## gas-phase ligand-exchange reaction MoH(O)2Cl + SiH4 → MoH2(O)2 + SiH3Cl
PW6B95-D3(BJ)//ωB97X-D3(BJ) results
remark: not checked against measurements
activation enthalpy at 298 K relative to the separated reactants on the singlet surface: 77.9 kJ/mol

## amorphous SiO2 surface carrying 4.1 × 10¹⁴ OH/cm², band of the O-H stretch of OH bonded to Hf (one mode per cell) at the reacting site after the step (O)2HfCl2* + H2O → (O)2HfCl(OH)* + HCl (earlier: HfCl4 binds at O-H and loses Cl as HCl, then the grafted group loses Cl as HCl to another O-H), 1.5 nm² per periodic cell
HSE06-D3(BJ) results
remark: not checked against measurements; one small patch, and a learned potential made the glass; the product may have lower forms
IR band intensity per simulation cell (electric field along the surface normal): 84 km/mol

## CHOH on Br-precovered Mo(321) (6.3 Br/nm²), slab cell with a surface area of 1.11 nm²
rev-vdW-DF2 results
remark: this method missed its lab check on clean surfaces
energy of formation from CH4(g), H2O(g) and H2(g): 1.23 eV
adsorption energy difference from the bare surface (positive if weaker): 0.31 eV

## monoclinic hafnium dioxide, O-H pair (O_i–H_i), total magnetic moment 1 μB for q = 0 and 0 μB for q = -1
r²SCAN + one-dimensional multiphonon theory with HSE06 coupling results
remark: one charge is never the lowest (negative U); such values missed their lab check badly, and real capture can be far faster
direct NMP electron capture cross section, 300 K, charge state 0: 4.2e-23 cm²

## cubic yttrium(III) oxide, vacancy-Si pair (V_O–Si_Y), charge +2, spin 1/2, on the Y site with 6 O at a mean 2.28 Å, about C1 symmetry, nucleus: O with 1 Si at 1.68 Å and 3 Y at 2.51 to 2.80 Å, 4.21 Å from the atom with the most spin
r²SCAN on HSE06 geometries results
electric quadrupole interaction constant eQV_zz/h of O-17: -3.95 MHz
atomic spin population (Voronoi partitioning): 0.029 electrons

## Ti substituting for Si at the coincidence interface of Si-terminated CoSi2(111) with two sheets of graphene, one solute atom per 1.10 nm², matched at 3:7 surface cells, rotated by 10.9°, graphene strained by 0.1% and 0.1%
rev-vdW-DF2 results
remark: the same calculation in r2SCAN missed its lab check; an idealized interface, with no sites tried inside the graphene
Rice-Wang change in cleavage work per impurity atom (negative when embrittling), impurity left on the CoSi2 side of the cleaved interface: 0.01 eV

## zircon-type hafnium(IV) silicate, vacancy-P pair (V_Si–P_Si), charge -3, C1 symmetry, local vibrational mode: the only one
PBEsol at r²SCAN's lattice results
remark: its lab check passed, but had no case like this; the structure may be metastable in r2SCAN; may lie within the host's longitudinal optical band
harmonic wavenumber ν̃: 1134 cm⁻¹

## Ir(cyclo[C(CH2CH2)CHCHCHCH])* on Ir(100)
rev-vdW-DF2 results
remark: an adsorbate's ring lies on the surface, and has nearly left its metal
Bader charge on the adsorbate (net): -0.21 e
work function change upon adsorption at one adsorbate per 1.19 nm²: -1.22 eV
highest harmonic vibrational frequency of the adsorbate: 3090 cm⁻¹

## InGaZnO4 (R3m) with P on 11.1% of the Ga sites (1.4×10²¹ cm⁻³), crystal with Ga and Zn in separate layers, periodic array of neutral dopants, at the undoped r2SCAN lattice, site symmetry m, no spin-orbit coupling
HSE06 on r²SCAN geometries results
remark: not checked against measurements; another form is close in energy, and other methods may prefer it
EF relative to the CB edge (undoped host, rigid bands, equal number of added electrons): 1.896 eV
N(EF) of the undoped host with rigid bands filled to the same electron concentration: 3e+21 per eV per cm³

## beta-Ga2O3 in C2/m, vacancy of Ga next to interstitial H, on the Ga site with 4 O neighbours at a mean 1.84 Å, net spin 2 μB at charge +2 and 1 μB at charge +1
r²SCAN results
remark: the same atoms are lower as another defect; the host also self-traps holes; such energies were too low in their lab check
vertical photoionization energy for hole emission from charge state +2: 2.43 eV

## single Ta_ad on bare, dimerized Ge(100) (buckled, p(2×2)), any adsorbate–surface reaction included
GGA-PBEsol results
remark: the same calculation in r2SCAN+rVV10 missed its lab check; may include a change of the surface itself; an atom lies within the surface; it reacts with the surface, and a lower structure may well be missing
energy released on adsorbing a free atom from vacuum (positive if exothermic): 8.09 eV

## In atom dissolved interstitially in amorphous LaAlO3, ensemble mean over amorphous models, lowest-energy site in each
r²SCAN results
remark: not checked against measurements; a learned potential made the glass; charge or spin leaves the guest in some cells
(+1/0) thermodynamic transition level above the valence band edge: 3.50 eV

## HfO2:Ag (Pca2₁, 6.25% cation-site substitution, 4.69% of O sites vacant for charge balance), zero external stress, single Hf30Ag2O61 SQS cell, concerted ferroelectric switching via tetragonal geometry
LDA results
remark: the same calculation in r2SCAN+rVV10 missed its lab check; the tetragonal structure is no minimum here, so the path may pass by others; real films switch at far lower fields
intrinsic coercive field for forward switching, from the steepest slope of the energy path: 9.4 MV/cm
Ec,int from the path's maximum slope, backward direction: 5.7 MV/cm

## wurtzite gallium mononitride in P63mc, Pt in an interstitial position, charge +3, spin 1/2, about C1 symmetry, nucleus: Ga with 4 N at 1.89 to 1.99 Å and 1 Ga at 2.73 Å, 3.94 Å from the atom with the most spin
HSE results
remark: this charge is never the stable one; the isotropic part lacks core polarization
isotropic hf interaction constant a of ⁶⁹Ga: 9.06 MHz
b(⁶⁹Ga) (axial hf term, A∥ = a + 2b): 7.31 MHz

## amorphous oxide with a metal composition of In:Ga:Zn = 1:2:1, O atom (bonded to 2 In and 1 Ga; 3.48 Å from the defect) at interstitial H (charge -1; as H on metal; nearest metals Zn at 1.6 Å, Zn at 1.8 Å, Zn at 2.9 Å, In at 3.3 Å and Ga at 3.5 Å)
r²SCAN results
remark: such values missed their lab check; a learned potential made the glass; usually not the lowest form at this charge; includes a lasting rearrangement of the glass
¹⁷O QCC (C_Q): 5.37 MHz
electric-field-gradient (EFG) asymmetry η: 0.28

## β-Si3N4(0001) with 6.0 NH2/nm² and 6.0 NH/nm², band of the antisymmetric N-H stretch of weakly hydrogen-bonded NH2 bonded to Hf and Si (the higher in wavenumber of 2 such; one mode per cell) at the reacting site after the step N-H* + N-HfCl3* → (N)2HfCl2* + HCl (earlier: HfCl4 binds at N-H and loses Cl as HCl), 1.5 nm² per periodic cell
r²SCAN+rVV10 results
remark: the product may have lower forms
average length of the stretching bonds: 1.013 Å
Cartesian interatomic force constant along the bond: 41.1 eV/Å²